DFT results

Q: What does PBEsol give for a neutral Se vacancy in a sheet of Sc2SeTe2 (35-atom cell)?
A: The thickness d from the bottommost to the topmost atom is 6.688 angstrom, the mean outward displacement of first-shell atoms from the defect site is 0.289 angstrom and the greatest distance moved by any host atom is 0.291 angstrom.

Task: estimate the PBE result for the neutral tellurium vacancy (6-fold site) in a sheet of lanthanum tritelluride (32-atom cell).
Answer: thickness d from the bottommost to the topmost atom 9.618 angstrom, mean outward displacement of first-shell atoms from the defect site 0.040 angstrom and greatest distance moved by any host atom 0.076 angstrom

Q: What does PBEsol give for a neutral gallium antisite on the sulfur site in a sheet of gallium(II) sulfide (36-atom cell)?
A: The thickness d from the bottommost to the topmost atom is 4.872 angstrom, the mean outward displacement of first-shell atoms from the defect site is 0.282 angstrom and the greatest distance moved by any host atom is 0.743 angstrom.

Task: estimate the PBEsol result for the neutral oxygen vacancy (site 4 of 5) in a sheet of niobium(V) oxide (28-atom cell).
Answer: thickness d from the bottommost to the topmost atom 7.665 angstrom, mean outward displacement of first-shell atoms from the defect site 0.371 angstrom and greatest distance moved by any host atom 0.376 angstrom

Q: What does PBEsol give for the neutral hafnium vacancy in a sheet of HfSSe (under +2.4% of biaxial strain in its plane, 36-atom cell)?
A: The thickness d from the bottommost to the topmost atom is 3.058 angstrom, the mean outward displacement of first-shell atoms from the defect site is 0.170 angstrom and the greatest distance moved by any host atom is 0.437 angstrom.

Task: estimate the PBE result for As substituting for Te in a sheet of MoTe2 (4.17% As).
Answer: thickness d from the bottommost to the topmost atom 3.760 angstrom, ⟨dNN⟩ (dopant site, 3-fold coordination) 2.582 angstrom and change in the in-plane area per atom -0.803 %

Task: estimate the PBEsol result for a neutral S vacancy (next to 1 Mo and 2 W) in a sheet of MoWS4 (36-atom cell).
Answer: thickness d from the bottommost to the topmost atom 3.227 angstrom, mean outward displacement of first-shell atoms from the defect site -0.017 angstrom and greatest distance moved by any host atom 0.084 angstrom

Q: What does PBE give for a neutral gallium antisite on the selenium site in a sheet of gallium(II) selenide (36-atom cell)?
A: The thickness d from the bottommost to the topmost atom is 4.923 angstrom, the mean outward displacement of first-shell atoms from the defect site is 0.158 angstrom and the greatest distance moved by any host atom is 0.191 angstrom.